Simulation summary

* Ga5Rh3 in P-1, triclinic, structure optimized with r2SCAN, axes chosen so that c > b > a: LAK average carrier speed at the Fermi level 3.38 ×10⁵ m/s
* gaseous Se(SH)⁺, triplet, cation of: (sulfanyl)selenium: B2GP-PLYP-D3(BJ)//ωB97X-D3(BJ) (remark: the singlet is spin-contaminated, so the true gap may differ much; a ground state's spin is unsure) electronic energy of the singlet state with respect to the triplet state 0.03 eV
* 0.25 ML O(fcc)/Ir(111)-(2×2), I atom (in HfI3; bonded to Hf) of reacted HfI4 (split into HfI3 (on Ir and O) and I (on Ir)), coverage 0.98 × 10¹⁴ cm⁻²: r²SCAN on r²SCAN+rVV10 geometries (remark: other products may be lower; a charge-transfer final state, so the main line may lie higher) Bader charge of I with the core hole (hole charge included) 0.05 e, ΔN_Bader of the adsorbate (core-hole state minus ground state, overestimates charge transfer) 0.76
* gaseous WOCl4, 10 Pa in 100 Pa of N2: unimolecular rate theory on ωB97M(2)//PBE0-D3(BJ) (remark: the same calculation in ωB97M-V missed its lab check on main-group rates) log10 of an upper bound on the total one-step unimolecular decomposition rate in s⁻¹ at 100 °C -21.6, log10 of an upper bound on the total one-step unimolecular decomposition rate in s⁻¹ at 200 °C -13.5, log10 of an upper bound on the total one-step unimolecular decomposition rate in s⁻¹ at 300 °C -8.5, log10 of an upper bound on the total one-step unimolecular decomposition rate in s⁻¹ at 400 °C -5.1, T at which k_uni,max = 0.01 s⁻¹ (upper bound, all one-step unimolecular decomposition channels) 540 °C
* gas-phase dissociation RhCp(CO) → RhCp + CO: CCSD(T)//ωB97X-D3(BJ) (remark: not checked against measurements; some of this molecule's thresholds have a large triples correction; a ground state's spin is unsure) BDE(0 K) 2.05 eV
* amorphous multicomponent oxide with In, Ga and Zn cations in a mole ratio of 4:1:1, In atom (bonded to 6 O; 2.77 Å from the defect) at interstitial H (charge -1; as a hydroxyl; nearest metals Zn at 2.3 Å, In at 2.5 Å, In at 2.6 Å, In at 2.6 Å and In at 2.8 Å): HSE06 on r²SCAN geometries (remark: such values missed their lab check, which had only other elements; a learned potential made the glass; it may ionize in a larger cell; metals trap two of the electrons, and in HSE06 such forms are almost never as stable as charge +1) quadrupole coupling constant C_Q of ¹¹⁵In 236 MHz
* the Al vacancy on Al-terminated Cmmm Al2Ti(110), ideal cut, lowest-energy termination, with the a axis shorter than b: PBEsol (remark: the same calculation in r2SCAN missed its lab check on pure metals' adatoms; this ideal face wouldn't be stable in equilibrium) barrier height for migration along the [001] direction 0.42 eV, ΔEf + ΔEm for diffusive transport along [001], stoichiometric crystal at 300 °C 0.62 eV, migration barrier perpendicular to [001] 1.61 eV, activation energy for diffusion perpendicular to [001] (formation + migration), stoichiometric crystal at 300 °C 1.82 eV
* sinoite (Si2N2O), oxygen monovacancy (V_O), charge +1, spin 1/2, about Cs symmetry, nucleus: N with 3 Si at 1.70 to 1.75 Å, 1.7 Å from the atom with the most spin, mean of 2 alike: r²SCAN on HSE06 geometries (remark: this charge is never the stable one) ¹⁴N NQCC -2.17 MHz, Voronoi atomic spin population ρ 0.052 electrons
* vacuum-separated ZrO2 (-101) slab containing 8 cation layers and constructed from the monoclinic structure (space group P21/c), 1 HF(ads) per side per cell, cell area 35 Å²: PBEsol on r²SCAN+rVV10 geometries (remark: not checked against measurements) surface energy (mean of both faces, relative to the crystal and free HF at 0 K) 0.35 J/m², energy with respect to the bulk monoclinic (P21/c) phase and isolated HF at 0 K 95.7 meV per cation, average adsorption energy E_ads per HF molecule, referenced to the clean slab (negative if favourable) -2.197 eV
* the reaction BH3* → BH2* + H* on Mo(110) precovered with 7.1 F per nm², 1.12 nm² cell: RPBE//rev-vdW-DF2 (remark: not checked against measurements; the layer rearranges into a higher form than its reference, and a lower one may exist) reaction energy with each species adsorbed separately 0.04 eV
* gas-phase reaction cyclo[CH2CHCHCH2CHCHCHCH] → cyclo[CCCH2CHCHCH2CHCH] + H2: CCSD(T)//PBE0-D3(BJ) (remark: not checked against measurements) ΔH_rxn at 298 K 216.6 kJ mol⁻¹
* oxygen vacancy in amorphous In–Ga–O (In:Ga = 1:5), structure 1, 180 atoms per cell, EF = EC, μ = ½E(O2): HSE06 (remark: a learned potential made the glass; not checked against measurements) minimum formation energy among the sites for charge +2 2.88 eV, minimum formation energy among the sites for charge 0 2.98 eV